Simulation summary

V4FeCo3Pt2Ni6 (space group C2); DFT (PBEsol); density 10.54 g cm⁻³; average nearest-neighbour interatomic distance 2.490 Å; a-axis lattice constant 5.035 Å; lattice parameter b 14.65 Å; lattice parameter c 5.035 Å; lattice angle β of the conventional cell 90.03 deg
Na2OsRuF12 (space group C2); DFT (PBEsol); density 3.965 g cm⁻³; average nearest-neighbour interatomic distance 1.929 Å; a-axis lattice constant 11.28 Å; lattice parameter b 9.044 Å; lattice parameter c 5.234 Å; lattice angle β of the conventional cell 117.5 deg
Fe4Co6Ni5Pd (space group P1); DFT (PBEsol); density 9.296 g cm⁻³; average nearest-neighbour interatomic distance 2.452 Å; a-axis lattice constant 4.955 Å; lattice parameter b 4.993 Å; lattice parameter c 8.250 Å; avg. distance from Ni to its 12 NNs 2.483 Å
SnPb3O8 (space group Pm); DFT (r2SCAN); density 9.268 g cm⁻³; average nearest-neighbour interatomic distance 2.176 Å; a-axis lattice constant 5.580 Å; lattice parameter b 3.471 Å; lattice parameter c 8.033 Å; lattice angle β of the conventional cell 90.80 deg
ZnGa2Po2Te2 (space group C2); DFT (PBEsol); density 6.747 g cm⁻³; average nearest-neighbour interatomic distance 2.670 Å; a-axis lattice constant 13.42 Å; lattice parameter b 5.965 Å; lattice parameter c 6.002 Å; lattice angle β of the conventional cell 115.9 deg
MgCdS2 (space group Cm); DFT (PBEsol); density 3.532 g cm⁻³; average nearest-neighbour interatomic distance 2.463 Å; a-axis lattice constant 13.47 Å; lattice parameter b 4.070 Å; lattice parameter c 7.003 Å; lattice angle β of the conventional cell 100.2 deg
Sc4TaS2 (space group Cmcm); DFT (r2SCAN); density 4.966 g cm⁻³; average nearest-neighbour interatomic distance 2.587 Å; a-axis lattice constant 3.436 Å; lattice parameter b 12.83 Å; lattice parameter c 12.89 Å; avg. distance from Ta to its 6 NNs 2.902 Å
CoCuSn3 (space group P63mc); DFT (r2SCAN); density 8.227 g cm⁻³; average nearest-neighbour interatomic distance 2.593 Å; a-axis lattice constant 4.198 Å; lattice parameter c 12.66 Å; avg. distance from Cu to its 8 NNs 2.732 Å; avg. distance from Co to its 8 NNs 2.619 Å